{"formula": "CdI2-type SiS₂", "case": "iron at the silicon position, 1 in 9", "xc": "optB86b-vdW+U", "remark": "doubtful: the run may have ended in a false, metastable or unconverged electronic or spin state", "calculated max. energy gap near EF [eV]": 0.649, "calculated E_LUMO − E_HOMO [eV]": 0.000}